Formula & System & Theory & Remark & Result \\
\hline
dissociation of adsorbed HCOOH to adsorbed HCO and OH on the Ru(0001) surface with CO preadsorbed at a coverage of 9.8 nm⁻² & A = 1.02 nm² & harmonic transition-state theory on r²SCAN+rVV10//rev-vdW-DF2 & the same calculation in rev-vdW-DF2 missed its lab check on clean surfaces' barriers; the barrier may be too high, as the path starts above the reactants' lowest state & lg(k$_{fwd}$/s⁻¹) at 200 °C 1.4; lg(k$_{fwd}$/s⁻¹) at 300 °C 3.3; lg(k$_{fwd}$/s⁻¹) at 400 °C 4.6; log10 of the reverse rate constant in s⁻¹ at 300 °C, per site at unit coverages 2.6 \\
reaction Mo((CH3)3CN)2Cl2* → Mo((CH3)3CN)2Cl* + Cl* on Mo(110) & - & harmonic transition-state theory on RPBE//rev-vdW-DF2 & it probably has a faster way to split; an earlier saddle may be higher & lg(k$_{fwd}$/s⁻¹) at 200 °C 6.4; lg(k$_{fwd}$/s⁻¹) at 300 °C 7.4; lg(k$_{fwd}$/s⁻¹) at 400 °C 8.1; log10 of the reverse rate constant in s⁻¹ at 300 °C, per site at unit coverages 6.2; log10 of the reactive sticking probability at 300 °C 0.0 \\